CF2 precursor or reactant on an unpassivated α-Al2O3(0001) surface, coverage 0.73 per nm², reacted: split into CF (on Al and O) and F (on Al), 1 C-F bond opened by HSE06-D3//r²SCAN+rVV10 (remark: not checked against measurements; other products may be lower) → reactive adsorption energy from the gas (negative if exothermic) -2.45 eV
HBr on an initially clean (110) surface of RuAl, coverage 1.00 per nm², reacted: split into Br (on Al and Ru) and H (on Ru), 1 Br-H bond opened by vdW-DF2 (remark: the same calculation in r2SCAN+rVV10 missed its lab check; other products may be lower) → reactive adsorption energy from the gas (negative if exothermic) -1.83 eV
HfCl4 adsorbed on dehydrated a-SiO2 with strained, exposed Si sites and a free OH density of 1.4 nm⁻², coverage 0.69 per nm², reacted: split into HfCl3 (on O) and Cl (on Si), 1 Hf-Cl bond opened by ωB97M-V//r²SCAN+rVV10 (remark: the same calculation in r2SCAN+rVV10 missed its lab check; one small patch, and a learned potential made the glass; the surface is metastable, as it has a lower form; other products may be lower) → reactive adsorption energy from the gas (negative if exothermic) -2.96 eV
RuCp2 adsorbed on bare Co(0001), coverage 1.19 per nm², reacted: split into RuC10H9 (on Co) and H (on Co), 1 C-H bond opened by vdW-DF2 (remark: the same calculation in r2SCAN+rVV10 missed its lab check; other products may be lower) → reactive adsorption energy from the gas (negative if exothermic) -0.20 eV
H2O2 on defective single-layer MoS2 (unsupported), with 1 in 16 S sites of the top S layer vacant, coverage 0.72 per nm², reacted: split into O (on Mo) and OH2 (unbound), 1 O-O and 1 O-H bonds opened and 1 O-H bond formed by r²SCAN+rVV10 (remark: not checked against measurements; other products may be lower) → reactive adsorption energy from the gas (negative if exothermic) -5.75 eV
SiCl4 adsorbed on fluorinated bixbyite In2O3(111), with 10.1 F per nm², coverage 0.56 per nm², reacted: split into SiFCl2 (with F from the surface, on In and O) and 2 × Cl (on In), 2 Si-Cl bonds opened by r²SCAN+rVV10 (remark: not checked against measurements; one of several forms of this termination; other products may be lower) → reactive adsorption energy from the gas (negative if exothermic) -2.25 eV
atomic N adsorbed on fluorinated rutile SnO2(110), with 4.7 terminal F and 4.7 bridging F per nm², coverage 0.78 per nm², reacted: NF (with F from the surface, on Sn) by r²SCAN+rVV10 (remark: not checked against measurements; depends on the slab's thickness; other products may be lower) → reactive adsorption energy from the gas (negative if exothermic) -0.48 eV
GaMe3 adsorbed on bare Pt(111), coverage 0.94 per nm², reacted: split into GaCH3 (on Pt) and 2 × CH3 (on Pt), 2 Ga-C bonds opened by r²SCAN+rVV10 (remark: this method missed its lab check) → reactive adsorption energy from the gas (negative if exothermic) -3.84 eV